Simulation summary

Li2Yb5O4(BO3)3 (P21/m) / r²SCAN / formation energy: -3.08 eV per atom
PaO(OH)Se (P21/m) / r²SCAN / nearest neighbours (O–H): 0.97 Å / nearest neighbours (Pa–O): 2.22 Å / nearest neighbours (H–Se): 2.60 Å
RbCr3S3 (P63/m) / r2SCAN shifted to the HSE06 gap / refractive index at 589 nm (across c): 2.57 / refractive index at 589 nm (along c): 4.47
Y2IrCu2 (C2/c) / r²SCAN / volume: 19.2 Å³ per atom